When tetragonal Al₃Co₃NbTa (P4mm, #99) (+1% (001) biaxial strain) is calculated with DFT (r2SCAN) (remark: doubtful: the average over energy may be far from the value at the Fermi level itself, and can even change the other way), the density of states within about 0.2 eV of the Fermi energy is 0.812 states/eV per atom.